Computed values

formula, system, theory, remark, result
amorphous Ta2O5 with 4.7 OH per nm², "reaction [C2H5O]* + Ru(tmm)(CO)3 → [C2H5O]Ru(tmm)(CO)2* + CO (Ru(tmm)(CO)3 = tricarbonyl(trimethylenemethane)ruthenium) at a full inhibitor layer of ethanol (bound by EtOH + OH* → C2H5O* + H2O; 4.7 per nm²), 1.27 nm² cell, gas at 10 Pa", transition-state theory on optB88-vdW//r2SCAN+rVV10, "not checked against measurements; from a constrained structure, not a true saddle; one patch of a glass that a learned potential made; the slab has a lower form; the true top may be higher; with estimated vibrations", "base-10 logarithm of the per-site net rate in s⁻¹ at 150 °C, assuming no competing reactions -18.7; base-10 logarithm of the per-site net rate in s⁻¹ at 250 °C, assuming no competing reactions -15.3; base-10 logarithm of the per-site net rate in s⁻¹ at 350 °C, assuming no competing reactions -13.0"
monoclinic (P21/c) HfO2, "clamped to the polar phase's (111) plane at -3% biaxial strain, in its own lowest orientation", r2SCAN+rVV10, not checked against measurements; the monoclinic phase is strongly distorted, "mean strain-clamped static permittivity, electronic plus ionic 19.0; ε_r,⊥ (static, clamped), long axis ~55° and twofold axis ~55° to the film's normal, normal within its acute angle 18.4; mean high-frequency relative permittivity 4.57; lowest principal static dielectric constant at constant strain 14.5; intermediate principal value of the clamped static dielectric tensor 18.6; maximum principal value of the clamped static dielectric tensor (constant strain) 23.9"
non-crystalline Al2O3 carrying 7.2 fluorine atoms per nm² of surface, "Br atom (bonded to H, and to Al of the surface; donating an H bond to F) of intact adsorbed HBr, coverage 0.90 per nm²", r2SCAN ΔSCF on r2SCAN+rVV10 geometries, "its lab check passed, but had no case like this; one small patch, and a learned potential made the glass; the surface is metastable, as it has a lower form; a bond of the surface opens", Br 3d5/2 XPS binding energy referred to the vacuum level of the surface before adsorption and calibrated to a single measured peak 77.06 eV
Cu_Ni in a-Zr61Ni39, mean over sites, RPBE on r2SCAN geometries, not checked against measurements; a learned potential made the glass; only 2 sites gave a value, "ΔE_sub, reference: bulk Cu, bulk Ni 0.49 eV"